Simulation summary

HfTiNi2Cu2In2 (space group P-4m2) / HISS / density of states within about 0.4 eV of the Fermi energy: 0.305 states/eV per atom
Ni3In (space group P63/mmc), Sb substituting for In, 1 in 6 / OFR2 / density of states within about 0.4 eV of the Fermi energy: 1.099 states/eV per atom / spin polarization near the Fermi level: -11.34 % / largest on-site spin moment: 0.129 Bohr magnetons
Sc4InS2 (space group Cmcm), neutral S vacancy, 28-atom supercell / AM05 / density of states within about 0.4 eV of the Fermi energy: 0.705 states/eV per atom
SrZn4Si3 (space group P4/mmm), Ba substituting for Sr, 1 in 4 / r²SCAN-L / density of states within about 0.4 eV of the Fermi energy: 0.219 states/eV per atom
Ti2NbWCu2 (space group P4mm) / DFT (LDA) / density of states within about 0.4 eV of the Fermi energy: 0.769 states/eV per atom
Mg5Rh6Cu (space group C2/m) / DFT (LDA) / density of states within about 0.4 eV of the Fermi energy: 0.940 states/eV per atom
Ti3MoSi4 (space group Cmc21) / DFT (LDA) / density of states within about 0.4 eV of the Fermi energy: 0.606 states/eV per atom
MgLa3Pt2AuIn2 (space group Amm2), Hg substituting for In, 1 in 8 / hybrid DFT (HSE06) / density of states within about 0.4 eV of the Fermi energy: 0.525 states/eV per atom
Sr2Au3AgAl4 (space group C222), Cd substituting for Al (site 3 of 3), 1 in 12 / hybrid DFT (HSE06) / density of states within about 0.4 eV of the Fermi energy: 0.397 states/eV per atom
Pd2Te3 (space group R-3), neutral N interstitial, 40-atom supercell / OFR2 / density of states within about 0.4 eV of the Fermi energy: 0.502 states/eV per atom
PdSn5 (space group Fmmm), Bi on the Sn site (site 1 of 3), on 1 of 20 sublattice sites / DFT (r2SCAN) / density of states within about 0.4 eV of the Fermi energy: 0.427 states/eV per atom
Ge5Si2C9 (space group Pm), neutral Ge interstitial, 32-atom cell / optB86b-vdW / density of states within about 0.4 eV of the Fermi energy: 0.130 states/eV per atom